DFT results

In the lab, BeH2 (phase not stated) shows a formation enthalpy of -4.6 kcal/mol (298.15 K). beryllium dihydride [P4₁2₁2] was studied in HSE06, where its formation energy equals -0.07 eV/atom.

Zr2Nb3C4O [R-3m] was studied in isotropic Eliashberg theory in r²SCAN, where its superconducting temperature by isotropic Eliashberg theory equals 16.4 K.

Sr₉O₇ [R3̄m] was studied in r²SCAN+rVV10, where its largest atomic moment equals 0.09 μB, its magnetisation equals 0.00 T, its size of the spin polarisation at Fermi level equals 15 % and its lead of parallel spins over the best other order equals 4 meV per magnetic atom.

CuPdBrCl3 [Pbam] was studied in r²SCAN+rVV10, where its largest atomic moment equals 0.56 μB, its magnetisation equals 0.00 T and its lead of parallel spins over the best other order equals -6 meV per magnetic atom.

Within r2SCAN, YbHfCo4 [F-43m] is found to have a density of 11.50 g/cm³, an energy above competing phases of 52 meV/atom, a cohesive energy of 4.67 eV/atom and a states at Fermi level of 1.12 per eV per atom.

Within DD-r²SCANH with spin-orbit coupling, TlAgI₂ [I4/mcm] is found to have an excess of the least direct gap over the band gap by DD-r2SCANH of 0.00 eV.

Cu₃Ge₂Sb [P6₃/mmc] was studied in r2SCAN, where its net magnetic moment equals 0.00 μB/atom.

Ca₆BiSbN₂ [Fm3̄m] was studied in HSE06, where its theoretical band gap equals 1.06 eV.